Simulation summary

With r²SCAN+U, we obtain for LiTb2FeO6 (R-3, no. 148) a principal EFG component V_zz at the O site of 8.00 ×10²¹ V/m², an O-site field-gradient asymmetry parameter of 0.36, an O quadrupolar coupling constant C_Q (absolute value) of 4.95 MHz and a highest pure quadrupole resonance frequency of oxygen of 1.45 MHz.
With r2SCAN, we obtain for Sc2ZnC (P6_3/mmc, no. 194) a principal EFG component V_zz at the Sc site of 1.48 ×10²¹ V/m², a Sc-site field-gradient asymmetry parameter of 0.00, a Sc quadrupolar coupling constant C_Q (absolute value) of 7.89 MHz, a highest pure quadrupole resonance frequency of scandium of 1.69 MHz, a principal EFG component V_zz at the Zn site of -3.50 ×10²¹ V/m² and a Zn-site field-gradient asymmetry parameter of 0.00.
With r2SCAN, we obtain for K4MgCdSn2 (P-6m2) a principal EFG component V_zz at the Mg site of 2.70 ×10²¹ V/m², a Mg-site field-gradient asymmetry parameter of 0.00, a Mg quadrupolar coupling constant C_Q (absolute value) of 13.0 MHz, a highest pure quadrupole resonance frequency of magnesium of 3.90 MHz, a principal EFG component V_zz at the Cd site of 16.5 ×10²¹ V/m² and a Cd-site field-gradient asymmetry parameter of 0.00.
Calculations on Sr3Ag9Ga2 (Immm, no. 71) with r2SCAN yield a principal EFG component V_zz at the Ga site of -5.25 ×10²¹ V/m², a Ga-site field-gradient asymmetry parameter of 0.81, a Ga quadrupolar coupling constant C_Q (absolute value) of 21.7 MHz and a highest pure quadrupole resonance frequency of gallium of 12.0 MHz.
Calculations on Pb2Cd(BO3)2 (C2/m, no. 12) with r2SCAN yield a principal EFG component V_zz at the Pb site of -15.4 ×10²¹ V/m², a Pb-site field-gradient asymmetry parameter of 0.73, a principal EFG component V_zz at the Cd site of 11.7 ×10²¹ V/m², a Cd-site field-gradient asymmetry parameter of 0.27, a principal EFG component V_zz at the B site of 2.62 ×10²¹ V/m² and a B-site field-gradient asymmetry parameter of 0.18.
With r²SCAN+rVV10, we obtain for Rb3AgSe2 (R-3c, no. 167) a principal EFG component V_zz at the Se site of 16.2 ×10²¹ V/m² and a Se-site field-gradient asymmetry parameter of 0.00.
Calculations on CsCuHfSe2S (Cmcm, no. 63) with r²SCAN+rVV10 yield a principal EFG component V_zz at the Cs site of 9.67 ×10²¹ V/m², a Cs-site field-gradient asymmetry parameter of 0.41, a Cs quadrupolar coupling constant C_Q (absolute value) of 0.802 MHz, a highest pure quadrupole resonance frequency of cesium of 0.169 MHz, a principal EFG component V_zz at the Cu site of 2.09 ×10²¹ V/m² and a Cu-site field-gradient asymmetry parameter of 0.58.
Calculations on Cs3WCl8 (Cmc21) with r²SCAN+U+rVV10 yield a principal EFG component V_zz at the W site of 28.1 ×10²¹ V/m² and a W-site field-gradient asymmetry parameter of 0.12.
Calculations on La3Cu3Sb4 (I-43d, no. 220) with r2SCAN yield a principal EFG component V_zz at the La site of 4.65 ×10²¹ V/m², a La-site field-gradient asymmetry parameter of 0.00, a La quadrupolar coupling constant C_Q (absolute value) of 23.1 MHz, a highest pure quadrupole resonance frequency of lanthanum of 4.96 MHz, a principal EFG component V_zz at the Cu site of -0.81 ×10²¹ V/m² and a Cu-site field-gradient asymmetry parameter of 0.00.
Calculations on Cs3Rb2NpS6 (C2/m, no. 12) with r²SCAN+rVV10 yield a principal EFG component V_zz at the Rb site of 4.90 ×10²¹ V/m², a Rb-site field-gradient asymmetry parameter of 0.33, a Rb quadrupolar coupling constant C_Q (absolute value) of 15.8 MHz and a highest pure quadrupole resonance frequency of rubidium of 8.05 MHz.
Calculations on Ca3LaPt8 (R3m, no. 160) with r2SCAN yield a principal EFG component V_zz at the La site of 0.19 ×10²¹ V/m², a La-site field-gradient asymmetry parameter of 0.00, a La quadrupolar coupling constant C_Q (absolute value) of 0.939 MHz and a highest pure quadrupole resonance frequency of lanthanum of 0.201 MHz.
Calculations on mercury selenide (Pnma, no. 62) with r²SCAN+rVV10 yield a principal EFG component V_zz at the Se site of -10.3 ×10²¹ V/m² and a Se-site field-gradient asymmetry parameter of 0.48.
Calculations on Sc2GeSe (R-3m) with r2SCAN yield a principal EFG component V_zz at the Sc site of 0.19 ×10²¹ V/m², a Sc-site field-gradient asymmetry parameter of 0.00, a Sc quadrupolar coupling constant C_Q (absolute value) of 1.01 MHz, a highest pure quadrupole resonance frequency of scandium of 0.217 MHz, a principal EFG component V_zz at the Ge site of -1.33 ×10²¹ V/m² and a Ge-site field-gradient asymmetry parameter of 0.00.
Calculations on CaCu2GeSe4 (I-42m, no. 121) with r2SCAN yield a principal EFG component V_zz at the Ca site of 2.85 ×10²¹ V/m², a Ca-site field-gradient asymmetry parameter of 0.00, a Ca quadrupolar coupling constant C_Q (absolute value) of 2.81 MHz, a highest pure quadrupole resonance frequency of calcium of 0.603 MHz, a principal EFG component V_zz at the Cu site of 1.76 ×10²¹ V/m² and a Cu-site field-gradient asymmetry parameter of 0.00.
Calculations on Na6WP4 (P6_3mc, no. 186) with r2SCAN yield a principal EFG component V_zz at the W site of 0.98 ×10²¹ V/m² and a W-site field-gradient asymmetry parameter of 0.00.
Calculations on Li3GaAs2 (Ibam, no. 72) with r2SCAN yield a principal EFG component V_zz at the Ga site of 1.73 ×10²¹ V/m², a Ga-site field-gradient asymmetry parameter of 0.01, a Ga quadrupolar coupling constant C_Q (absolute value) of 7.17 MHz, a highest pure quadrupole resonance frequency of gallium of 3.58 MHz, a principal EFG component V_zz at the As site of -13.8 ×10²¹ V/m² and an As-site field-gradient asymmetry parameter of 0.30.
Calculations on KIrBeH6 (P312, no. 149) with r2SCAN yield a principal EFG component V_zz at the K site of -3.08 ×10²¹ V/m², a K-site field-gradient asymmetry parameter of 0.00, a K quadrupolar coupling constant C_Q (absolute value) of 4.49 MHz, a highest pure quadrupole resonance frequency of potassium of 2.25 MHz, a principal EFG component V_zz at the Be site of 0.64 ×10²¹ V/m² and a Be-site field-gradient asymmetry parameter of 0.00.
With r²SCAN+rVV10, we obtain for Sr(H2S)(SH)2 (Pmc2_1, no. 26) a principal EFG component V_zz at the Sr site of 2.80 ×10²¹ V/m², a Sr-site field-gradient asymmetry parameter of 0.83, a Sr quadrupolar coupling constant C_Q (absolute value) of 20.6 MHz and a highest pure quadrupole resonance frequency of strontium of 3.24 MHz.
Calculations on BaIr3Ge2 (P6/mmm, no. 191) with r2SCAN yield a principal EFG component V_zz at the Ba site of 12.7 ×10²¹ V/m², a Ba-site field-gradient asymmetry parameter of 0.00, a Ba quadrupolar coupling constant C_Q (absolute value) of 72.5 MHz, a highest pure quadrupole resonance frequency of barium of 36.3 MHz, a principal EFG component V_zz at the Ge site of -6.27 ×10²¹ V/m² and a Ge-site field-gradient asymmetry parameter of 0.00.
Calculations on V6RhAl (Pm-3, no. 200) with r2SCAN yield a principal EFG component V_zz at the V site of -2.29 ×10²¹ V/m², a V-site field-gradient asymmetry parameter of 0.90, a V quadrupolar coupling constant C_Q (absolute value) of 2.88 MHz, a highest pure quadrupole resonance frequency of vanadium of 0.564 MHz, a principal EFG component V_zz at the Rh site of 0.00 ×10²¹ V/m² and a principal EFG component V_zz at the Al site of 0.00 ×10²¹ V/m².
Calculations on Y6As2TeSe3 (C2/m) with r²SCAN+rVV10 yield a principal EFG component V_zz at the As site of 1.08 ×10²¹ V/m², an As-site field-gradient asymmetry parameter of 0.08, an As quadrupolar coupling constant C_Q (absolute value) of 8.16 MHz, a highest pure quadrupole resonance frequency of arsenic of 4.08 MHz, a principal EFG component V_zz at the Te site of -1.75 ×10²¹ V/m² and a Te-site field-gradient asymmetry parameter of 0.09.
With r2SCAN, we obtain for Y2Co3Ru (R-3m) a principal EFG component V_zz at the Ru site of -3.65 ×10²¹ V/m², a Ru-site field-gradient asymmetry parameter of 0.00, a Ru quadrupolar coupling constant C_Q (absolute value) of 40.6 MHz and a highest pure quadrupole resonance frequency of ruthenium of 12.2 MHz.
With r²SCAN+rVV10, we obtain for Sr2GeSe2S2 (P2_1/m, no. 11) a principal EFG component V_zz at the Ge site of 1.70 ×10²¹ V/m², a Ge-site field-gradient asymmetry parameter of 0.10, a Ge quadrupolar coupling constant C_Q (absolute value) of 8.07 MHz, a highest pure quadrupole resonance frequency of germanium of 1.34 MHz, a principal EFG component V_zz at the S site of 12.9 ×10²¹ V/m² and a S-site field-gradient asymmetry parameter of 0.07.
With r2SCAN, we obtain for Cs2Cd(SeO3)2 (R-3m) a principal EFG component V_zz at the Cs site of -1.53 ×10²¹ V/m², a Cs-site field-gradient asymmetry parameter of 0.00, a Cs quadrupolar coupling constant C_Q (absolute value) of 0.127 MHz, a highest pure quadrupole resonance frequency of cesium of 0.027 MHz, a principal EFG component V_zz at the Cd site of -0.76 ×10²¹ V/m² and a Cd-site field-gradient asymmetry parameter of 0.00.
With r2SCAN, we obtain for SrAuZn (Pnma, no. 62) a principal EFG component V_zz at the Sr site of 1.10 ×10²¹ V/m², a Sr-site field-gradient asymmetry parameter of 0.52, a Sr quadrupolar coupling constant C_Q (absolute value) of 8.10 MHz, a highest pure quadrupole resonance frequency of strontium of 1.32 MHz, a principal EFG component V_zz at the Zn site of 2.96 ×10²¹ V/m² and a Zn-site field-gradient asymmetry parameter of 0.13.
With r2SCAN, we obtain for Ca2RhCu3 (R-3m) a principal EFG component V_zz at the Ca site of 0.99 ×10²¹ V/m², a Ca-site field-gradient asymmetry parameter of 0.00, a Ca quadrupolar coupling constant C_Q (absolute value) of 0.973 MHz, a highest pure quadrupole resonance frequency of calcium of 0.208 MHz, a principal EFG component V_zz at the Rh site of -11.4 ×10²¹ V/m² and a Rh-site field-gradient asymmetry parameter of 0.00.
Calculations on LiTl2CeBr6 (P2_1/c, no. 14) with r²SCAN+U yield a principal EFG component V_zz at the Li site of -0.015 ×10²¹ V/m², a Li-site field-gradient asymmetry parameter of 0.84, a Li quadrupolar coupling constant C_Q (absolute value) of 0.015 MHz, a highest pure quadrupole resonance frequency of lithium of 0.008 MHz, a principal EFG component V_zz at the Tl site of -3.96 ×10²¹ V/m² and a Tl-site field-gradient asymmetry parameter of 0.27.
Calculations on Ba3Ni2Zn4 (C2/m) with r2SCAN yield a principal EFG component V_zz at the Ni site of 2.33 ×10²¹ V/m², a Ni-site field-gradient asymmetry parameter of 0.49, a Ni quadrupolar coupling constant C_Q (absolute value) of 9.12 MHz and a highest pure quadrupole resonance frequency of nickel of 4.74 MHz.
Calculations on PrNiGa (Pnma, no. 62) with r2SCAN yield a principal EFG component V_zz at the Ni site of 1.49 ×10²¹ V/m², a Ni-site field-gradient asymmetry parameter of 0.17, a Ni quadrupolar coupling constant C_Q (absolute value) of 5.82 MHz, a highest pure quadrupole resonance frequency of nickel of 2.93 MHz, a principal EFG component V_zz at the Ga site of -4.11 ×10²¹ V/m² and a Ga-site field-gradient asymmetry parameter of 0.55.
With r2SCAN, we obtain for BaNi2In5 (Immm, no. 71) a principal EFG component V_zz at the Ba site of 6.18 ×10²¹ V/m², a Ba-site field-gradient asymmetry parameter of 0.03, a Ba quadrupolar coupling constant C_Q (absolute value) of 35.3 MHz, a highest pure quadrupole resonance frequency of barium of 17.6 MHz, a principal EFG component V_zz at the Ni site of -0.51 ×10²¹ V/m² and a Ni-site field-gradient asymmetry parameter of 0.70.
Calculations on Au3GeSb2 (I4/mmm, no. 139) with r2SCAN yield a principal EFG component V_zz at the Ge site of 1.72 ×10²¹ V/m², a Ge-site field-gradient asymmetry parameter of 0.05, a Ge quadrupolar coupling constant C_Q (absolute value) of 8.13 MHz, a highest pure quadrupole resonance frequency of germanium of 1.36 MHz, a principal EFG component V_zz at the Sb site of -5.86 ×10²¹ V/m² and a Sb-site field-gradient asymmetry parameter of 0.03.
With r²SCAN+rVV10, we obtain for Rb2TlCdBr6 (P2_1/c, no. 14) a principal EFG component V_zz at the Rb site of 1.12 ×10²¹ V/m², a Rb-site field-gradient asymmetry parameter of 0.99, a Rb quadrupolar coupling constant C_Q (absolute value) of 3.62 MHz, a highest pure quadrupole resonance frequency of rubidium of 2.08 MHz, a principal EFG component V_zz at the Tl site of 2.29 ×10²¹ V/m² and a Tl-site field-gradient asymmetry parameter of 0.36.